* Ga7BN8 (Cm): DFT-r2SCAN (remark: signs depend on the cell's orientation) e11 coefficient -0.63 C m⁻², e12 coefficient 0.29 C m⁻², e13 coefficient 0.33 C m⁻², e15 coefficient 0.01 C m⁻², e24 coefficient 0.39 C m⁻², e26 coefficient 0.09 C m⁻²
* monoclinic Cu₂Al₂TeSe₃ (C2): DFT-r2SCAN (remark: signs depend on the cell's orientation) e34 coefficient -0.03 C m⁻², e36 coefficient -0.01 C m⁻²